First-principles data

Formula; Space group; Case; Functional; Result
Na2TiP2; Ibam; (010) surface, against: CdTe; r2SCAN+rVV10; "semilocal ionisation energy 3.64 eV; semilocal electron affinity 3.10 eV"
Ce7Ti4O6Se12; Cm; -; r2SCAN; "density 5.94 g/cm³; energy above competing phases 22 meV/atom; cohesive energy 5.71 eV/atom; states at Fermi level 0.45 per eV per atom"